When AgZnAs (P6_3mc) is calculated with PET-OMat-S (machine-learned potential) (remark: without LO-TO splitting), the top zone-centre optical mode is 214 1/cm.
When PuIr3B2 (P6/mmm) (+1.6% biaxial strain in the (0001) plane) is calculated with GGA-PBEsol (remark: without LO-TO splitting), the top zone-centre optical mode is 649 1/cm.
When C14H24Pb2 (C2/m) is calculated with PET-MAD-S 1.6+D3(BJ) (machine-learned potential) (remark: without LO-TO splitting), the top zone-centre optical mode is 3171 1/cm.
We ran SevenNet-l3i5 (machine-learned potential) on NaBe4Sb3 (R-3m) (remark: without LO-TO splitting) and found that its top zone-centre optical mode is 427 1/cm.
We ran GAM on NiAgAl2 (Fm-3m) (remark: without LO-TO splitting) and found that its top zone-centre optical mode is 285 1/cm.
We ran PET-OMat-S (machine-learned potential) on Ti3TaCo4Al4 (Pmm2) (remark: without LO-TO splitting) and found that its top zone-centre optical mode is 405 1/cm.
We ran PET-OMAD-S (machine-learned potential) on In8AlGaP6Bi4 (C2) (remark: without LO-TO splitting) and found that its top zone-centre optical mode is 351 1/cm.
When Na2UO3 (C2/m) is calculated with GGA-PBEsol (remark: without LO-TO splitting), the top zone-centre optical mode is 509 1/cm.